Calculated properties

cubic Co2FeSi (No. 225), nickel dopant on an iron site (Ni_Fe), on 1 of 8 sublattice sites by PET-OMat-S (machine-learned potential) => substitution energy E_sub 0.06 eV
In2AlGa3Se4S2, 2D slab by PBEsol => E_mix (reference: InGa2Se2S and InAl2Se2S sheets of the same type) -4.306 meV/atom
trigonal In2GaTe2Se (No. 156), germanium dopant on a gallium site (Ge_Ga), on 1 of 4 sublattice sites by r²SCAN => N(E) within ~0.4 eV of EF 0.391 states/eV per atom
GaS, lead dopant on a gallium site (Pb_Ga) in a sheet, on 1 of 18 sublattice sites by HSE06 (remark: doubtful) => net μ_spin per cell 1 Bohr magnetons
rhombohedral NiClI (No. 160), 2D slab, thickness of 3 layers by PBE+D3(BJ) => maximum atom-resolved spin moment 1.314 Bohr magnetons
MoS2, 2D slab by r²SCAN+rVV10 => conduction band minimum below the vacuum level 4.40 eV
tetragonal ScInAl2N4 (No. 82), germanium dopant on an indium site (Ge_In), on 1 of 4 sublattice sites by PET-OMat-S (machine-learned potential) => substitution energy E_sub 0.12 eV
hexagonal Na6SbBi (No. 187), neutral sodium vacancy defect (v_Na) (next to 1 Bi, 7 Na and 3 Sb), supercell of 24 atoms by PBEsol => average outward breathing displacement of the defect's nearest neighbours -0.112 Å, largest atomic shift in the host crystal 0.312 Å
Mo3AlC2 MAX phase by r²SCAN => N(E) within ~0.4 eV of EF 0.710 states/eV per atom
tetragonal TiCrN2(110) surface (No. 123), 8.4 Å thick by PBE => mean NN distance 2.041 Å, slab thickness between the outermost nuclei 6.379 Å, min. internuclear distance 1.953 Å
orthorhombic ZrTiGe2Si2 (No. 22) by PET-OMat-S (machine-learned potential) => G_VRH 81.71 GPa, polycrystalline Young's modulus (Hill) 198.6 GPa
hexagonal SrCu5 (No. 191), neutral copper vacancy defect (v_Cu) (6-fold site), 36-atom supercell at +3% equibiaxial strain parallel to (0001), Sr-rich growth conditions by PBE => defect formation energy 0.69 eV